Calculated properties

| Compound | Space group | Case | Theory | Remark | Result | experiment |
|---|---|---|---|---|---|---|
| TaRhCo₂ | No. 123 | - | PBEsol | - | min. optical phonon freq. at Γ (imag. as negative) 138.2 cm-1 | - |
| SnSiS4 | F-43m | - | revPBE | - | min. optical phonon freq. at Γ (imag. as negative) -151.9 cm-1 | - |
| 3R-WS₂ | - | +1.2% shear strain between [1-100] and [0001] | GFN1-xTB (tight binding) | - | min. optical phonon freq. at Γ (imag. as negative) 309.5 cm-1 | - |
| RbWP₂F | No. 123 | - | PET-MAD-S 1.6 (machine-learned potential) | - | min. optical phonon freq. at Γ (imag. as negative) -69.98 cm-1 | - |
| AlBNAs | No. 187 | - | PBE+D3(BJ) | - | min. optical phonon freq. at Γ (imag. as negative) -138.2 cm-1 | - |
| MgZnTe₂ | No. 115 | - | PET-MAD-S 1.6+D3(BJ) (machine-learned potential) | - | min. optical phonon freq. at Γ (imag. as negative) 57.69 cm-1 | - |
| Mn2Co3Ni3 | P-4m2 | - | MACE-MPA-0 (machine-learned potential) | - | min. optical phonon freq. at Γ (imag. as negative) 146.4 cm-1 | - |
| InGaN₂ | No. 115 | - | revPBE+D3(BJ) | - | min. optical phonon freq. at Γ (imag. as negative) 141.2 cm-1 | - |
| ScInN2 | R-3m | -4.5% uniaxial strain along [0001] | RPBE | - | min. optical phonon freq. at Γ (imag. as negative) 138.2 cm-1 | - |
| Cd₃Se₂Te | No. 139 | - | PET-OMat-S (machine-learned potential) | - | min. optical phonon freq. at Γ (imag. as negative) 22.68 cm-1 | - |
| CsK₃Se₆ | No. 8 | - | PET-MAD-S 1.6 (machine-learned potential) | - | min. optical phonon freq. at Γ (imag. as negative) 43.11 cm-1 | - |
| InGaS₂ | No. 187 | on the lattice of InGaSe2 | PBE+D3 | - | min. optical phonon freq. at Γ (imag. as negative) -54.05 cm-1 | - |
| Al₃Sb₂P | No. 36 | - | PBEsol | - | min. optical phonon freq. at Γ (imag. as negative) 53.24 cm-1 | - |
| L12 Pt3Mn | Pm-3m | - | PBEsol | - | min. optical phonon freq. at Γ (imag. as negative) 125.0 cm-1 | - |
| MnNiP₂S₆ | No. 5 | - | LDA | - | min. optical phonon freq. at Γ (imag. as negative) 98.46 cm-1 | - |
| Cu4Br3Cl | Pm-3m | - | PBE | - | min. optical phonon freq. at Γ (imag. as negative) -63.80 cm-1 | - |
| Tl₂BiSbTe₄ | No. 12 | - | PET-OMat-S (machine-learned potential) | - | min. optical phonon freq. at Γ (imag. as negative) 29.42 cm-1 | - |
| Li2CdPb | Fm-3m | - | PBEsol | - | min. optical phonon freq. at Γ (imag. as negative) 73.72 cm-1 | - |
| Rb₂Ag₂SiGeO₆ | No. 5 | - | MACE-MPA-0+D3(BJ) (machine-learned potential) | - | min. optical phonon freq. at Γ (imag. as negative) 21.07 cm-1 | - |
| Ga4AlPAs4 | R3m | - | SevenNet-0+D3(BJ) (machine-learned potential) | - | min. optical phonon freq. at Γ (imag. as negative) 41.70 cm-1 | - |
| Zn2ZrTiO6 | R3 | - | rigid-ion Morse (force field) | - | min. optical phonon freq. at Γ (imag. as negative) 136.0 cm-1 | - |
| In4ScAlN6 | P3m1 | at 10 GPa | PBEsol | - | min. optical phonon freq. at Γ (imag. as negative) 44.98 cm-1 | - |
| NiAg₃ | No. 123 | -1% uniaxial strain along [110] | PBEsol | - | min. optical phonon freq. at Γ (imag. as negative) 91.55 cm-1 | - |
| ZrS₂ | No. 227 | - | PBEsol | - | min. optical phonon freq. at Γ (imag. as negative) 59.95 cm-1 | - |
| Mo₃WS₈ | No. 44 | - | GFN1-xTB (tight binding) | doubtful: it relaxed to a cell whose proportions differ from the given one's by over 8% | min. optical phonon freq. at Γ (imag. as negative) 21.61 cm-1 | - |
| zinc-blende CdS | F-43m | +2% uniaxial strain along [111], other dimensions held | PBE | - | min. optical phonon freq. at Γ (imag. as negative) 207.9 cm-1 | - |
| BaAg₂Pb | No. 166 | - | PET-OMat-S (machine-learned potential) | - | min. optical phonon freq. at Γ (imag. as negative) 50.54 cm-1 | - |
| GaP | No. 166 | -1% biaxial strain in the (11-20) plane | r²SCAN | - | min. optical phonon freq. at Γ (imag. as negative) 74.04 cm-1; one-third of the trace of the high-frequency dielectric tensor 10.88; directionally averaged long-wavelength refractive index 3.298 | unstrained GaP (F-43m): electronic permittivity 9.08, refractive index 3.31 |
| NiBr₂ | No. 166 | - | PBE+D3(BJ) | - | min. optical phonon freq. at Γ (imag. as negative) 104.0 cm-1 | - |
| SnSi₂O₆ | No. 21 | - | rigid-ion Morse (force field) | - | min. optical phonon freq. at Γ (imag. as negative) -57.94 cm-1 | - |
| MgTiO₃ | No. 99 | - | LDA | - | min. optical phonon freq. at Γ (imag. as negative) 75.50 cm-1; one-third of the trace of the high-frequency dielectric tensor 4.379; directionally averaged long-wavelength refractive index 2.092; birefringence (ne − no) -0.058 | MgTiO3 (geikielite (hexagonal), R-3): refractive index 2.19 (mean index) |
| 4H-Ge | P63/mmc | - | PET-MAD-S 1.6 (machine-learned potential) | - | min. optical phonon freq. at Γ (imag. as negative) 47.83 cm-1 | - |